First-principles data

harmonic transition-state theory on r2SCAN+rVV10//rev-vdW-DF2 run on reaction Ru(C6H6)(chd)* → Ru(cyclo[CH2CHCHCHCHCH])(C6H6)* + H* on Ru(10-15) precovered with 5.9 NH per nm², 1.69 nm² cell, chd: 1,3-cyclohexadiene (remark: the same calculation in rev-vdW-DF2 missed its lab check on clean surfaces' barriers; the barrier may be far too high, as the path may not begin at the reactant's lowest pose; the layer rearranges into a higher form than its reference, and a lower one may exist; the search may have missed a lower arrangement of the layer; DFT didn't follow the whole path; may be too fast, as any rise to the separated fragments isn't counted) finished: log10 of the reaction probability per collision from the gas (300 °C, if the layer doesn't block it) = 0.0
DFT-HSE06 run on O_i near the SiO₂/Al₀.₂₅Ga₀.₇₅N interface, both polar faces of Al₀.₂₅Ga₀.₇₅N, 0.4 Å into the amorphous SiO2 from interface 2, the N face, (000-1), of Al0.25Ga0.75N against SiO2, bonded to 1 N + 1 Si at charge +1, bonded to 1 Al + 1 Ga + 1 Si at charge -2 (remark: one site in one model; a metastable level; this method missed its lab check; includes rebonding) finished: vertical level above valence band of Al0.25Ga0.75N (charge -1 to 0) = 0.78 eV, relaxation energy after the vertical transition (charge -1 to 0) = 2.82 eV, mass-weighted displacement ΔQ between the charge states (0/-1) = 4.3 amu^½ Å
HSE06 (relaxed in HSE06) run on Cl on O's site in amorphous Ga-Zn oxide (Ga:Zn = 1:1), at an O site originally bonded to Ga at 1.86 Å, Ga at 1.87 Å, Zn at 1.93 Å, Fermi level at the conduction band minimum, against ½Cl2 and ½O2 (remark: a learned potential made the glass; not checked against measurements; one site in one model) finished: formation energy (charge +1) = 1.89 eV
r2SCAN+rVV10 run on Si(110) with adsorbed H covering the rest of the surface, band of the Si-H stretch of SiH bonded to three Si (2 modes per cell) at the reacting site before the step Br* + H* → HBr(g) (at two bonded surface atoms (Ge-Br and Ge-H)), cell area 1.3 nm² (remark: not checked against measurements) finished: infrared intensity (per cell, field normal to the surface) = 11 km/mol
optB86b-vdW on r2SCAN geometries run on Nb₂N in P3̄1m, Ta diffusion by exchange with a vacancy, Nb sublattice, paired with V_Nb, rich limits at the elemental references or the onset of spontaneous vacancy formation, other compounds not considered (remark: the same calculation in r2SCAN missed its lab check; diffusion in real samples may be far faster) finished: activation energy of diffusion with equilibrium vacancies (Nb-rich) = 6.45 eV, activation energy of diffusion with equilibrium vacancies (N-rich) = 4.87 eV
harmonic transition-state theory on optB88-vdW//rev-vdW-DF2 run on reaction NiCp(NO)* → Ni(NO)* + (Cp)* on Si-terminated NiSi2(111) precovered with 7.8 H per nm², surface cell area 1.15 nm² (remark: the same calculation in rev-vdW-DF2 missed its lab check on clean surfaces' barriers; the layer rearranges into a higher form than its reference, and a lower one may exist; the path may rise further; only an estimate, as no saddle converged; may be too fast, as any rise to the separated fragments isn't counted) finished: log10 of the forward rate constant in s⁻¹ (200 °C) = -0.9, log10 of the forward rate constant in s⁻¹ (300 °C) = 1.6, log10 of the forward rate constant in s⁻¹ (400 °C) = 3.3, log10 of the reaction probability per collision from the gas (300 °C, if the layer doesn't block it) = -11.0
RPBE//r2SCAN+rVV10 run on hydroxylated anatase TiO2(001), with 4.7 terminal OH per nm², reaction OH* + phenol → OPh* + H2O (surface group's replacement), 1.28 nm² cell (remark: not checked against measurements) finished: adsorption energy before reaction (negative if bound) = -0.01 eV, reaction energy (from the separated reactants to the separated products) = 0.39 eV, reaction energy (from the separated reactants to the adsorbed products, before desorption) = 0.85 eV, desorption energy of the gaseous product = -0.46 eV
optB88-vdW//rev-vdW-DF2 run on the reaction SiH3Cl* → SiH2Cl* + H* on Si-terminated NbSi2(10-12) precovered with 9.1 Cl per nm², 1.53 nm² cell (remark: the same calculation in rev-vdW-DF2 missed its lab check on clean surfaces' barriers; the layer has a lower arrangement that the search missed; the surface itself rearranges; counts from the reactant's rearranged layer; the top may be too high, as its layer is in a higher form than the reactant's; the search may have missed a lower arrangement of the layer; may include a further rebuilding of the surface; the barrier may be far too high, as the top wasn't joined to the reactant; no saddle, as the path falls straight to the products) finished: energy of the proposed path's top relative to the gas-phase reactant = 0.42 eV